First-principles data

Q: What does r2SCAN+rVV10 with HSE06 band edges give for a S-site vacancy in orthorhombic Ba3SnTeS4 (space group Cmcm) (Wyckoff site 8g, x = 0.23, y = 0.23, z = 0.25, growth conditions minimizing the defect's E_form) (remark: further charges may be stable)?
A: The charge-state +2 formation energy (E_F at the VB maximum) is -0.90 eV, the charge-state +1 formation energy (E_F at the VB maximum) is 0.19 eV and the charge-state 0 formation energy (E_F at the VB maximum) is 0.52 eV.

Task: estimate the r2SCAN+rVV10 with HSE06 band edges result for Mg replacing Sc in trigonal Sc2CF2 (space group P-3m1) (growth conditions giving the lowest defect formation energy) (remark: further charges may be stable).
Answer: charge-state -1 formation energy (E_F at the VB maximum) 2.63 eV